Calculated properties

ordered W0.25Mo0.75Se0.5Te1.5 (#8), neutral selenium on the tellurium site (site 1 of 6), relative to the pure elements, supercell of 24 atoms by PET-OMat-S (machine-learned potential) (remark: doubtful: it includes the strain energy of another functional's geometry) => formation energy E_f -0.63 eV
V3Pd2 (I4/mmm), Ta substituting for V (13-fold site), 1 in 15 by r²SCAN => electronic density of states near the Fermi level (within about 0.4 eV) 0.851 states/eV per atom
BiSb3Te6 (100) surface (#44), 4.3 Å slab by SCAN+rVV10 (remark: doubtful) => electronic density of states near the Fermi level (within about 0.2 eV) 0.393 states/eV per atom
In6GaP5As2 (#8), tellurium substituting for arsenic (site 1 of 2), 1 out of 6 by DFT-LDA => theoretical E_LUMO − E_HOMO 0.000 eV
yttrium zirconium nitride (Y2ZrN3) (#164), (10-10)-oriented surface, 11.6 Å slab by r2SCAN+SOC (remark: doubtful: it includes the strain energy of another functional's geometry) => specific surface energy 2.35 J/m^2
LaCoGeN (100) surface (#129), 3.8 Å slab by r2SCAN+rVV10 => magnetic moment 0.25 μB per atom
TiTe2 (P63mc), neutral H interstitial, 24-atom cell, Te-rich by revTPSS (remark: doubtful: it includes the strain energy of another functional's geometry) => formation energy E_f 0.80 eV
Cs2NaTbCl6 (Fm-3m), Br substituting for Cl, 1 in 18 by r²SCAN => total spin moment per cell 18 μB, largest local spin magnetic moment μ_spin 5.806 μB